Q: What does MACE-MPA-0 (machine-learned potential) give for BaGaN in P4/nmm, #129 (remark: doubtful: the cell is unstable against strain in DFT)?
A: The C11 is 56.89 GPa, the C12 is 22.78 GPa, the C13 is 21.28 GPa, the C33 is 115.2 GPa and the C44 is -17.81 GPa.